First-principles data

formula	system	method	remark	O K-edge onset energy (σ = 0.25 Mb) [eV]	center of mass of the O K-edge XAS spectrum between 528 and 548 eV [eV]	location of the 1st of 4 maxima in the O K-edge absorption cross-section [eV]	O K-edge absorption peak energy (2nd of 4 peaks) [eV]	E_peak (O K-edge absorption, peak 3 of 4) [eV]	O K-edge XAS peak position (4th of 4 peaks) [eV]
a-InGaZnO4 at a low density of 5.24 g/cm³	O atom (neighbours Zn at 1.88 Å (which has 3 O), Zn at 2.00 Å (4 O), Zn at 2.03 Å (4 O), Zn at 2.06 Å (5 O)), pristine structure from quench run 5, 1 eV line broadening, absolute energy scale set by the measured peak of ZnO	r2SCAN with a full core hole	such values missed their lab check; a learned potential made the glass	531.76	538.50	534.2	537.4	539.3	544.0